1. NiSi [Pnma], (001) surface, MnP-type structure, axes b < a < c, 16.7 Å slab, cut between atomic planes 0.93 Å apart, with Si outermost on both sides, reconstructed in a cell of 5.11 × 6.69 Å, for the Ni atom 1.15 Å below the outermost atom: r²SCAN minimum Ni-Si distance 2.23 Å